Simulation summary

At the HSE06 + transition-state theory with r²SCAN prefactors level, interstitial H in amorphous In-Zn-O with an In/Zn atomic ratio of 1/2 (156-atom sample no. 3) (remark: a learned potential made the glass; the activation energy is too high, to judge by measurements) shows a log10 of the defect's diffusivity in cm²/s (charge +1, at 100 °C) of -20.1, a log10 of the defect's diffusivity in cm²/s (charge +1, at 200 °C) of -15.9, a log10 of the defect's diffusivity in cm²/s (charge +1, at 300 °C) of -13.2 and a log10 of the defect's diffusivity in cm²/s (charge +1, at 400 °C) of -11.2.
At the r²SCAN + Boltzmann transport level, bcc Mo(100) with one surface Mo vacancy per cell (159 Å² surface cell) (remark: this method missed its lab check; the bare face reconstructs in this cell) shows a diffuseness 1 - p of electron scattering (share of drift momentum lost, 0 if specular) of 0.735, an added resistivity times thickness per surface of a thick film of 9.41 μΩ cm nm, a diffuse-scattering cross-section per defect of 16.1 Å² and a rise in resistivity times thickness over the clean surface's, scaled to one defect per nm² of 2.06 μΩ cm nm.
According to r²SCAN + a Boltzmann size-effect model, Ta [Im3̄m] ((001) top surface, current along [100], single crystal with fully diffuse surfaces) has a thin-film resistivity at 295 K (5 nm thick) of 18.6 μΩ cm, a thin-film resistivity at 295 K (10 nm thick) of 16.1 μΩ cm and a thin-film resistivity at 295 K (20 nm thick) of 15.0 μΩ cm.
At the r²SCAN+rVV10 level, bis(cyclopentadienyl)dimethylhafnium adsorbed on a full inhibitor layer of acetic acid (bound by AcOH + OH* → C2H3O2* + H2O; 6.7 per nm²), less one molecule per cell, on amorphous HfO2 with 6.7 OH per nm² (1.19 nm² cell) (remark: one patch of a glass that a learned potential made) shows a shortest distance from the molecule's H to an inhibitor's O of 2.20 Å, a height of the precursor's Hf above the undisturbed layer's top heavy atom of 2.3 Å and a net Bader charge of the adsorbed molecule of 0.00 e.
At the PBEsol level, Rh(111) with 1/4 ML of substitutional Au in the topmost layer (remark: the added element's arrangement is assumed) shows a d-band centre of top-layer Au relative to the Fermi level of -3.76 eV and a d-band centre of top-layer Rh relative to the Fermi level of -1.79 eV.
At the r²SCAN with half a core hole level, an O atom (neighbours In at 2.17 Å (which has 6 O), In at 2.23 Å (6 O), In at 2.23 Å (6 O), In at 2.28 Å (5 O)) in amorphous In-Ga-Zn oxide (In:Ga:Zn = 10:1:1) (defect-free, quenched sample 1, 1 eV broadening, energy scale calibrated to ZnO's measured peak) (remark: not checked against measurements; a learned potential made the glass) shows a peak cross-section of the O K-edge absorption (1st of 2 peaks) of 1.25 Mb and a peak cross-section of the O K-edge absorption (2nd of 2 peaks) of 1.13 Mb.
At the ωB97M-V//ωB97X-D3(BJ) level, the gas-phase proton-transfer reaction BCl₃ + HN(CH₃)₂ → BCl₂N(CH₃)₂ + HCl (remark: this method missed its lab check on activation energies) shows an activation enthalpy at 298 K (from separated reactants, singlet path) of -9.3 kJ/mol.
According to PBEsol, polar orthorhombic Hf₀.₅Zr₀.₅O₂ (space group 29) with a cation-site Ti fraction of 6.25% ((001) film at +2% biaxial strain, one quasi-random Hf15Zr15Ti2O64 cell, single domain, axis 1 the long one and 3 along the polarization as counted from fluorite) (remark: not checked against measurements) has a piezoelectric constant d33,f of a clamped film (along its normal) of -6.40 pm/V.
At the r²SCAN level, Ru on Al's site in Ni2Al3 [P-3m1] (the 1a Al site) (remark: not checked against measurements; it's magnetic in only some functionals) shows a formation energy relative to that of Ru's most stable site (extreme Ni-rich limit, where a native defect costs no energy) of 3.21 eV, a formation energy relative to that of Ru's most stable site (extreme Al-rich limit, where a native defect costs no energy) of 3.99 eV and a formation energy relative to that of Ru's most stable site (chemical potentials midway between their two extremes) of 3.54 eV.
According to r²SCAN+rVV10, the reaction O-[C4H12NSi]* + HfCp2Cl2 → O-Hf(C5H5)2Cl* + [C4H12NSi]Cl (HfCp2Cl2 = dichlorobis(cyclopentadienyl)hafnium) at a full inhibitor layer of bis(dimethylamino)dimethylsilane (bound by SiMe2(NMe2)2 + H* → SiC4H12N* + C2H7N; 2.1 per nm²), less one molecule per cell, on amorphous SiO₂ with 4.1×10¹⁴ OH/cm² (1.45 nm² cell) (remark: not checked against measurements; one patch of a glass that a learned potential made; the reference layer relaxed to a lower form; the slab has a lower form) has a reaction energy (from the separated reactants to the adsorbed products) of 0.07 eV and a reaction energy (from the separated reactants to the separated products) of 0.24 eV.
According to B2GP-PLYP-D3(BJ)//ωB97X-D3(BJ), the gas-phase dissociative ionization e⁻ + MoCp2(OMe) → MoCp2⁺ + OCH3 + 2 e⁻ (remark: not checked against measurements) has a thermochemical threshold energy at 0 K of 8.73 eV.
At the transition-state theory on r²SCAN+rVV10 level, the reaction O-H* + MoO2Cl2 → O-MoO2Cl* + HCl at a full inhibitor layer of benzotriazole (bound by benzotriazole + OH* → C6H4N3* + H2O; 3.6 per nm²) on amorphous Al₂O₃ with 7.2×10¹⁴ OH/cm² (1.11 nm² cell, gas at 10 Pa) (remark: not checked against measurements; one patch of a glass that a learned potential made; the slab has a lower form; with estimated vibrations) shows a log10 of the net rate per site in s⁻¹, ignoring competing reactions (250 °C) of -10.4, a log10 of the net rate per site in s⁻¹, ignoring competing reactions (400 °C) of -8.4 and a log10 of the net rate per site in s⁻¹, ignoring competing reactions (550 °C) of -7.0.
According to r²SCAN on r²SCAN+rVV10 geometries, intact adsorbed TiBr4 on Si₃N₄(0001) (β phase, NH₂: 6.0 nm⁻², NH: 6.0 nm⁻²) (coverage 0.67 per nm²) has a shift of the vacuum level by the adsorbate (relative to the adsorbate-free surface) of 1.33 eV.
At the HSE06 on r²SCAN geometries level, a Zn atom (bonded to 4 O at 1.94 to 2.07 Å) in InGaZnO₄ in a low-density amorphous state at 5.24 g/cm³ (defect-free, quenched sample 4) (remark: such values missed their lab check; a learned potential made the glass) shows a quadrupole coupling C_Q of ⁶⁷Zn of 20.7 MHz.
At the HSE06 ΔSCF on r²SCAN geometries level, an O atom (neighbours Ga at 1.93 Å (which has 4 O), Zn at 2.02 Å (3 O), Zn at 2.13 Å (4 O), In at 2.14 Å (5 O); 2.79 Å from the defect) at an O vacancy holding one H (charge +1; as H on metal; the missing O was bonded to 1 In, 1 Ga and 2 Zn; nearest metals Ga at 1.8 Å, Zn at 2.0 Å, Zn at 2.4 Å, In at 2.6 Å and Zn at 3.5 Å) in a-In–Ga–Zn–O with cation ratio In:Ga:Zn = 2:1:3 (remark: not checked against measurements; a learned potential made the glass; without the cell's charged background, about 0.2 eV higher per unit of positive charge) shows a core-level O 1s binding-energy shift (relative to its element's mean in the defect-free film) of 0.77 eV.
At the PBEsol level, layered hexagonal (held flat) AlN with Zn on 8.33% of the cation sites and Si on 8.33% of the cation sites (clamped to the wurtzite phase's (0001) plane at -2% biaxial strain, one quasi-random Al40Zn4Si4N48 cell) (remark: not checked against measurements) shows a lattice constant a of 3.047 Å and a lattice constant c of 4.625 Å.